Computed values

Formula & Space group & System & Theory & Remark & Result \\
\hline
AlBi2FeO6 & P4/mmm, no. 123 & at 3 GPa & PBE+U & - & density of states within about 0.2 eV of the Fermi level 0.043 states/eV per atom; spin polarisation near the Fermi level 43.44 % \\
Cs2Al2V2O9 & P-1 & - & PBE+U & - & net moment 0.0 μB per atom \\
CuWO3 & Pm-3m & - & DFT (PBE) & - & volume 12 Å³ per atom \\
HfZr3Se8 & P-3m1 & +1.6% biaxial strain in the (0001) plane & r2SCAN+rVV10 & without LO-TO splitting & top optical phonon 252 cm⁻¹ \\
Al8BaEu & Cmmm, no. 65 & - & DFT (PBE) & doubtful & density of states within about 0.2 eV of the Fermi level 0.363 states/eV per atom; spin polarisation near the Fermi level 26.10 % \\
TiSiO4 & Cmmm & on the lattice of SnSiO4 & DFT (PBEsol) & - & calculated smallest direct gap 0.950 eV \\
Hf3Zn & Pmm2, no. 25 & - & DFT (PBE) & - & density of states within about 0.2 eV of the Fermi level 0.860 states/eV per atom; mean Fermi velocity 2.128 10⁵ m/s \\
HfPtSi & F-43m, no. 216 & -1% biaxial strain in the (110) plane & DFT (PBE) & - & lowest optical phonon at the zone centre (negative if imaginary) 178.8 cm⁻¹; mean electronic relative permittivity 15.47; long-wavelength refractive index (mean over directions) 3.933 \\
GeNbS8SiY & I-4m2, no. 119 & -3% biaxial strain in the (001) plane, other dimensions held & DFT-LDA & - & mean distance to the nearest neighbour 2.203 Å; shortest distance from Nb to its first shell of neighbours 2.467 Å; longest distance from Nb to its first shell of neighbours 2.584 Å \\
Si4TiW & Amm2, no. 38 & -3.6% biaxial strain in the (001) plane & PET-OMat-S (machine-learned potential) & - & volume 14 Å³ per atom \\
HFeO2 & P-1 & at 2 GPa & DFT (PBEsol) & - & longest distance from H to its first shell of neighbours 1.205 Å; change in volume -1.307 % \\
Ge3N4 & P6_3/m, no. 176 & at 20 GPa & PBEsol+D3(BJ) & - & volume 11 Å³ per atom \\
Bi2Se2SnTe2 & - & two-dimensional (2D) nanosheet & rVV10 & - & mean in-plane Young's modulus of the sheet 68.43 N/m \\
rock salt LaS & - & - & PW91+SOC & - & density of states within about 0.2 eV of the Fermi level 0.592 states/eV per atom; mean Fermi velocity 6.732 10⁵ m/s \\
Al2AsB2N3 & P3m1, no. 156 & on the lattice of Al2B2N3P & DFT (PBEsol) & - & density of states within about 0.2 eV of the Fermi level 0.061 states/eV per atom \\
C2SiTi & P3m1, no. 156 & +2.4% biaxial strain in the (0001) plane, other dimensions held & DFT (PBE) & - & mean distance to the nearest neighbour 1.951 Å; shortest distance from Si to its first shell of neighbours 1.903 Å; longest distance from Si to its first shell of neighbours 1.988 Å \\